DFT results

r2SCAN meta-GGA predicts that the (101) surface of Mg4PdGa3 in Pmm2 has a surface energy σ of 0.81 J/m².
DFT (PBEsol) gives GaNiHf4 (221) in P4/mcc, no. 124 (no spin) a surface energy σ of 2.16 J/m².
r2SCAN meta-GGA predicts that Al6MoZr (113) in P4/mmm, no. 123 has a surface energy σ of 1.72 J/m².
r2SCAN+rVV10 gives InHg3I4 (201) in Cmcm, no. 63 a surface energy σ of 0.19 J/m².
r2SCAN+rVV10 gives CdMg3Te4 (113) in P-4m2, no. 115 a surface energy σ of 0.53 J/m².
r2SCAN meta-GGA gives elpasolite YNaRb2F6 (100) in Fm-3m, no. 225 (another cut) a surface energy σ of 0.50 J/m².
r2SCAN meta-GGA gives V3Te (110) in Pm-3n, no. 223 a surface energy σ of 1.73 J/m².
r2SCAN meta-GGA gives AlCoSc (110) in Amm2, no. 38 a surface energy σ of 1.72 J/m².
r2SCAN meta-GGA predicts that Zn7Y16PbS32 (100) in P-43m, no. 215 (remark: may be polar) has a surface energy σ of 0.75 J/m².
r2SCAN meta-GGA predicts that the (110) surface of LiHfAl6 in Fm-3m has a surface energy σ of 1.21 J/m².
r2SCAN meta-GGA predicts that WZrSi (101) in Pnma, no. 62 has a surface energy σ of 2.41 J/m².
r2SCAN meta-GGA predicts that Al3Ni4Si (11-20) in R3, no. 146 (no spin) has a surface energy σ of 2.07 J/m².
r2SCAN meta-GGA predicts that AlHf3N (011) in Cmcm, no. 63 has a surface energy σ of 2.16 J/m².
r2SCAN+rVV10 predicts that the (20-3) surface of InTe5 in Cm (remark: perhaps lowered by a distortion) has a surface energy σ of 0.34 J/m².
r2SCAN meta-GGA predicts that Lu3C2Sb (10-10) in P63/mmc, no. 194 has a surface energy σ of 1.28 J/m².
r2SCAN+rVV10 predicts that the (102) surface of GeAsTe2 in P4/mmm (remark: perhaps lowered by a distortion) has a surface energy σ of 0.32 J/m².
r2SCAN meta-GGA predicts that the (111) surface of ScTaRu2 in Fm-3m has a surface energy σ of 2.79 J/m².
r2SCAN meta-GGA predicts that the (201) surface of La2MgCu2 in P4/mbm has a surface energy σ of 0.88 J/m².
r2SCAN meta-GGA gives MgAg2GeO4 (101) in Pc, no. 7 (remark: may be polar) a surface energy σ of 0.91 J/m².
r2SCAN meta-GGA predicts that V8N (110) in P42/mnm, no. 136 has a surface energy σ of 2.69 J/m².
r2SCAN+rVV10 predicts that Tb5PbTe4 (130) in I4/m, no. 87 has a surface energy σ of 0.64 J/m².
r2SCAN meta-GGA predicts that MgY2Ge2 (221) in P4/mbm, no. 127 has a surface energy σ of 1.32 J/m².
r2SCAN+D4 gives the (010) surface of TaTe5 in Cmcm a surface energy σ of 0.12 J/m².
r2SCAN+rVV10 predicts that β1-InMg3 (10-11) has a surface energy σ of 0.72 J/m².